At the DFT-LDA level, CsRbSrSn2S4 (Cm, #8) shows an energy of mixing from Cs2SrSn2S4 and Rb2SrSn2S4 in the C2/m structure of 2.312 meV/atom.